Q: What does r2SCAN give for Ba$_{2}$Au$_{4}$AlSi$_{3}$ in #115?
A: The unscreened intraband plasma energy is 4.89 eV, the lowest principal unscreened plasma frequency is 4.31 eV, the first (lowest) plasmon energy is 12.16 eV, the localized surface plasmon resonance quality factor −ε$_{1}$/ε$_{2}$ at 633 nm is 0.18, the solar absorptance of an opaque sample is 42 % and the visible light transmittance of a 10 nm film is 30 %.

Task: estimate the r2SCAN result for MnIrS3 in R-3.
Answer: plasma frequency 1.79 eV, Fermi velocity v$_{F}$ (rms) 2.68 ×10⁵ m/s, bulk resistivity × electron mean free path 44.7 ×10⁻¹⁶ Ω m², minimum plasma frequency 1.54 eV, largest principal plasma frequency 1.90 eV and product of resistivity and electron mean free path along the most favourable axis 40.4 ×10⁻¹⁶ Ω m²

Task: estimate the r2SCAN result for ZrV2Mo in Immm.
Answer: PDOS(E$_{F}$) of zirconium 4d orbitals per eV per atom of Zr 0.56, PDOS(E$_{F}$) of vanadium 3d orbitals per eV per atom of V 1.25 and PDOS(E$_{F}$) of molybdenum 4d orbitals per eV per atom of Mo 0.52

Task: estimate the r2SCAN result for Sr$_{2}$PdIrO$_{6}$ in #12.
Answer: electron effective mass at 27° from the normal to the ab plane 2.8 m_e, electron effective mass along b 3.3 m_e and electron mass 6° off the [10−1] direction 9.0 m_e